monoclinic Sr6TeS4Se (C2/m, No. 12) | r2SCAN | E_f: -2.35 eV/atom
tetragonal Ni15Sn4Sb (P4/mmm, No. 123) | PBEsol | E_f: -0.22 eV/atom
Pb2HfNbO6 (Fm-3m) | MACE-MPA-0 (machine-learned potential) | E_f: -2.38 eV/atom
orthorhombic Ta5VRhNi (Pmm2, No. 25) | PBEsol | E_f: -0.19 eV/atom
SrAg2GaSn (Imm2) | PET-OMAD-S (machine-learned potential) | E_f: -0.36 eV/atom
tetragonal Ir8Co (I4/mmm, No. 139) | HSE06 (remark: doubtful: it includes the strain energy of another functional's geometry) | E_f: 0.12 eV/atom
Pt2PdSe6 (P-31m) | rVV10 | E_f: -0.32 eV/atom
TaMoS3Se (Pmc21), sheet, 1 layer | rVV10 | E_f: -0.87 eV/atom
monoclinic BaCuCrS3 (P21/m, No. 11) | PBEsol | E_f: -1.10 eV/atom
In3Ge (I4/mmm) | r2SCAN | E_f: 0.17 eV/atom
tetragonal La2Pt2In (P4/mbm, No. 127) | LDA | E_f: -1.03 eV/atom
monoclinic Ir4Al2InSn3 (Pm, No. 6) | r2SCAN+rVV10 | E_f: -0.41 eV/atom
orthorhombic RbKS (Pnma, No. 62) | r2SCAN | E_f: -1.26 eV/atom
rhombohedral NaGdSe2 (R-3m, No. 166) | optPBE-vdW (remark: doubtful: it includes the strain energy of another functional's geometry) | E_f: -1.77 eV/atom
monoclinic Sn3Ge2Si7 (Cm, No. 8) | r2SCAN | E_f: 0.11 eV/atom
orthorhombic Mg3La2YZn6In3 (F222, No. 22) | MACE-MPA-0 (machine-learned potential) | E_f: -0.34 eV/atom
monoclinic PtAg2 (P2/m, No. 10) | PET-MAD-S 1.6 (machine-learned potential) | E_f: -0.01 eV/atom
tetragonal Cu4MnTe4 (I-42m, No. 121) | PBEsol | E_f: -0.05 eV/atom
trigonal MgZn2SSe2 (P3m1, No. 156) | HSE06 | E_f: -1.05 eV/atom
Nb2TiMoC4 (I-4m2) | r2SCAN | E_f: -0.62 eV/atom
trigonal Pd3AgCu2Au2In4 (P3m1, No. 156) | r2SCAN | E_f: -0.24 eV/atom
tetragonal Nb2Ru3In (P4/mmm, No. 123) | r2SCAN | E_f: -0.30 eV/atom
cubic PdCuZnAl (F-43m, No. 216) | HSE06 (remark: doubtful: it includes the strain energy of another functional's geometry) | E_f: -0.55 eV/atom
orthorhombic MoMn2B4 (Immm, No. 71) | HSE06 (remark: doubtful: it includes the strain energy of another functional's geometry) | E_f: -0.23 eV/atom
monoclinic Cr2SnSi3 (C2, No. 5) | r2SCAN | E_f: 0.24 eV/atom
monoclinic Pt8Te3Se5 (Cm, No. 8) | rev-vdW-DF2 | E_f: -0.28 eV/atom
hexagonal UOs2 (P63/mmc, No. 194) | PET-MAD-S 1.6 (machine-learned potential) | E_f: -0.24 eV/atom
tetragonal K2NiCl4 (I4/mmm, No. 139) | PBEsol (remark: doubtful) | E_f: -1.41 eV/atom
cubic Ag3VSe4 (P-43m, No. 215) | rSCAN | E_f: -0.39 eV/atom
tetragonal CaMgAgInSe4 (I-4, No. 82) | optB88-vdW | E_f: -1.00 eV/atom
cubic NbMo2 (Fd-3m, No. 227) | PET-OMat-S (machine-learned potential) | E_f: 0.12 eV/atom
hexagonal SrPtIn (P-62m, No. 189) | SevenNet-0 (machine-learned potential) | E_f: -0.78 eV/atom